Calculated properties

DFT (r2SCAN) predicts that ZrPd2Cu [Pmmn] (spin-orbit: if heavy) has an ω<sub>log</sub> (r2SCAN, with any SOC correction) of 15.2 meV and a product λ⟨ω²⟩ of EPC constant and mean square phonon frequency of 66 meV².

DFT (r2SCAN) gives monoclinic N<sub>5</sub>Y<sub>4</sub>Zr [C2/m] (spin-orbit: if heavy) an ω<sub>log</sub> (r2SCAN, with any SOC correction) of 38.1 meV and a λ⟨ω²⟩ (r2SCAN, with any SOC correction) of 599 meV².

DFT (r2SCAN) gives tetragonal N<sub>2</sub>ScZr [P4/mmm] (spin-orbit: if heavy) an ω<sub>log</sub> (r2SCAN, with any SOC correction) of 40.9 meV, a clean-limit London penetration depth (r2SCAN, with any spin-orbit correction) of 35 nm, a coherence length ξ of the defect-free superconductor from r2SCAN, with any correction for spin-orbit interaction of 939 nm, a spread of the SC gap Δ(k) over the FS (r2SCAN, incl. any SOC correction) of 156 % and a λ⟨ω²⟩ (r2SCAN, with any SOC correction) of 949 meV².

DFT (r2SCAN) gives Nb2C [Pbcn] (spin-orbit: if heavy) an ω<sub>log</sub> (r2SCAN, with any SOC correction) of 24.2 meV, a clean-limit London penetration depth (r2SCAN, with any spin-orbit correction) of 85 nm, a coherence length ξ of the defect-free superconductor from r2SCAN, with any correction for spin-orbit interaction of 2961 nm and a λ⟨ω²⟩ (r2SCAN, with any SOC correction) of 432 meV².

DFT (r2SCAN) gives Li8Ag [I4/mmm] (spin-orbit: if heavy) an ω<sub>log</sub> (r2SCAN, with any SOC correction) of 15.4 meV, a clean-limit London penetration depth (r2SCAN, with any spin-orbit correction) of 41 nm, a coherence length ξ of the defect-free superconductor from r2SCAN, with any correction for spin-orbit interaction of 1568 nm and a product λ⟨ω²⟩ of EPC constant and mean square phonon frequency of 241 meV².

DFT (r2SCAN) predicts that rhombohedral BSc<sub>4</sub>Se<sub>3</sub> [R-3m] (spin-orbit: if heavy) has an ω<sub>log</sub> (r2SCAN, with any SOC correction) of 18.4 meV and a λ⟨ω²⟩ (r2SCAN, with any SOC correction) of 142 meV².

DFT (r2SCAN) predicts that B2 NiGa [Pm-3m] (spin-orbit: if heavy) has an ω<sub>log</sub> (r2SCAN, with any SOC correction) of 12.8 meV, a clean-limit London penetration depth (r2SCAN, with any spin-orbit correction) of 32 nm, a coherence length ξ of the defect-free superconductor from r2SCAN, with any correction for spin-orbit interaction of 961 nm, a spread of the SC gap Δ(k) over the FS (r2SCAN, incl. any SOC correction) of 117 %, a λ⟨ω²⟩ (r2SCAN, with any SOC correction) of 114 meV² and a clean-limit depairing current density of 9.95 MA/cm².

DFT (r2SCAN) gives orthorhombic LaMg<sub>4</sub>Pd [Cmcm] (spin-orbit: if heavy) an ω<sub>log</sub> (r2SCAN, with any SOC correction) of 10.3 meV, a clean-limit London penetration depth (r2SCAN, with any spin-orbit correction) of 63 nm, a coherence length ξ of the defect-free superconductor from r2SCAN, with any correction for spin-orbit interaction of 563 nm and a λ⟨ω²⟩ (r2SCAN, with any SOC correction) of 105 meV².